DFT results

r²SCAN+rVV10 predicts that a surface Si atom (bonded to F and 3 Si, and to N of the adsorbate; 1.2 Å below the adsorbate-free surface's top heavy atom) beside intact adsorbed Ti(NMe2)4 on (2×1)-reconstructed Si(100) surface with each dimer atom capped by one F (adsorption density 0.85 nm⁻²) (remark: partly dissociated, with a bond stretched by over 18%; at best metastable, as a reacted form is lower) has a bond length Si-F of 1.88 Å, a shortest bond length Si-Si of 2.38 Å, a longest bond length Si-Si of 2.50 Å and a bond length Si-N (to the adsorbate) of 1.86 Å.